r²SCAN+rVV10 run on orthorhombic Sr₂ZrTe₄ (Pbam) finished: ratio of bulk modulus to shear modulus = 2.04, compressional wave velocity = 3.45 km s⁻¹, shear wave velocity = 1.88 km s⁻¹, v_m = 2.09 km s⁻¹, Debye temperature T_D = 191 K, minimum lattice contribution to the thermal conductivity = 0.38 W/m·K
r²SCAN run on TiFe2P2 (P-3m1) finished: worst-axis ρ_0λ = 22.3 ×10⁻¹⁶ Ω m²
r²SCAN+rVV10 run on monoclinic TaPdTe₂ (P2₁/c) finished: number of 5p electrons per tellurium atom in filled states = 4.2, mean energy of the filled tellurium 5p states measured from the Fermi level = -3.57 eV
r²SCAN+SOC run on tetragonal BeGa₂Te₄ (I4̄) finished: depth of the split-off band below the valence-band maximum = 0.86 eV, spin-orbit-induced spin splitting in the valence band = 0.00 meV, coefficient α of the SOC-induced valence-band spin splitting = 0.16 eV Å, conduction-band spin splitting = 0.00 meV
r²SCAN run on monoclinic Ta₅Nb₄Pd₂ (C2/m) finished: mean Ta Bader volume = 17.2 Å³, mean Nb Bader volume = 16.7 Å³, mean Pd Bader volume = 19.7 Å³
HSE run on monoclinic Ba₂NpF₈ (C2/m) finished: computed energy band gap = 3.99 eV
r²SCAN run on hexagonal CaFeAl₉ (P6₃/mmc) finished: worst-axis ρ_0λ = 20.9 ×10⁻¹⁶ Ω m²
r²SCAN run on Ag3Au7Zn2 (P2/m) finished: ratio of absorption cross-section to particle volume for a small sphere suspended in water at wavelengths of 400 to 700 nm = 27 μm²/μm³, ratio of absorption cross-section to particle volume for a small sphere suspended in water at wavelengths of 700 to 1350 nm = 1.9 μm²/μm³
r²SCAN run on trigonal CeAm₂O₆ (P3̄m1) finished: reflectivity for light of wavelength 450 nm = 19 %, reflectivity for light of wavelength 550 nm = 15 %, reflectivity for light of wavelength 633 nm = 9 %, reflectivity for light of wavelength 650 nm = 10 %
r²SCAN run on tetragonal NaAg₂BiO₄ (P4/nmm) finished: density of states at the Fermi level = 0.24 per eV per atom
HSE run on tetragonal SrCr₂PaO₈ (I4̄m2) finished: computed energy band gap = 2.04 eV
r²SCAN run on orthorhombic Tb₂GeB₂O₈ (Pbcn) (remark: 4f levels left out) finished: band gap pressure coefficient = 21.9 meV/GPa, computed derivative of the band gap with respect to ln V = -3.19 eV, incompressibility K = 146 GPa